Calculated properties

When hexagonal magnesium diboride is calculated with r2SCAN, the elongation of the equilibrium shape is 1, the flatness of the equilibrium shape is 1.15, the share of the equilibrium shape on its main form of face is 46 %, the mean surface energy of the equilibrium shape is 1.97 J/m², the formation energy of a 5 nm particle is -0.035 eV per atom and the sphericity of the equilibrium shape is 0.96.